DFT results

Crystal & Space group & System & Functional & Result & lab value \\
\hline
CdSe & R3m & ε_[1$\bar{1}$00] = -2%, uniaxial & HSE06 & computed band gap 1.47 eV & unstrained CdSe (hexagonal (α)): band gap 1.7 eV (direct) \\
BaSiN$_2$ & I$\bar{4}$2d & - & r²SCAN+rVV10 & CBM effective mass 0.76 m_e & - \\
CaNiGeSi$_2$ & I4mm & - & LDA & formation energy per atom -0.58 eV/atom & - \\
RbLiWO$_4$ & I$\bar{4}$ & - & PBEsol & lowest q = 0 optical phonon frequency ν$_{opt}$ (minus sign if imaginary) 65.34 cm⁻¹; ⟨ε$_∞$⟩ 2.563; n$_∞$ (orientational average) 1.601; linear birefringence (e-ray index minus o-ray index) 0.005 & - \\
ZrVB$_4$ & Immm & same cell size and shape as TaVB$_4$ & PBEsol & electron-phonon coupling constant λ 0.241; mean free path of electrons at 300 K 14.61 nm & - \\
ScPd$_5$Sb & P4/mmm & - & HSE12s+SOC & DOS within ~0.2 eV of E$_F$ 0.152 states/eV per atom & - \\
SnZrS$_2$Te$_2$ & Cm & - & SCAN+rVV10 & DOS within ~0.2 eV of E$_F$ 0.190 states/eV per atom & - \\
SrCaTe$_6$ & P$\bar{4}$ & - & HSE06 & computed direct band gap 1.432 eV & - \\